HfCl4 adsorbed on a full inhibitor layer of benzotriazole (bound by benzotriazole + OH* → C6H4N3* + H2O; 4.2 per nm²), less one molecule per cell, on OH-terminated amorphous HfO₂ (6.7 OH nm⁻²) (in-plane cell area 1.19 nm²) was studied in ωB97M-V//r2SCAN+rVV10 (remark: not checked against measurements; it binds more strongly between the inhibitors; one patch of a glass that a learned potential made), where its molecular E_ads, negative for exothermic adsorption equals -1.30 eV.

Within r2SCAN+rVV10, dicarbonyl(cyclopentadienyl)cobalt adsorbed on a full inhibitor layer of butanethiol (bound by BuSH → C4H9S* + ½ H2; 6.1 per nm²), less one molecule per cell, on pristine Cu(111) (in-plane cell area 1.48 nm²) (remark: not checked against measurements) is found to have a molecular E_ads, negative for exothermic adsorption of -0.50 eV.

Within rev-vdW-DF2//r2SCAN+rVV10, dicarbonyl(methylcyclopentadienyl)(nitrosyl)molybdenum adsorbed on a full inhibitor layer of (dimethylamino)trimethylsilane (bound by SiMe3(NMe2) + H* → SiC3H9* + C2H7N; 2.8 per nm²) on OH-terminated amorphous SiO₂ (4.1 OH nm⁻²) (in-plane cell area 1.45 nm²) (remark: not checked against measurements; one patch of a glass that a learned potential made; the slab has a lower form) is found to have a molecular E_ads, negative for exothermic adsorption of -0.50 eV.

Within optB88-vdW//r2SCAN+rVV10, H2O adsorbed on a full inhibitor layer of (dimethylamino)dimethyl(octyl)silane (bound by SiMe2(nOct)(NMe2) → SiC11H26N* + CH3*; 1.3 per nm²) on pristine W(110) (in-plane cell area 1.48 nm²) (remark: r2SCAN+rVV10 missed its lab check on layers' densities and losses) is found to have a molecular E_ads, negative for exothermic adsorption of -0.21 eV.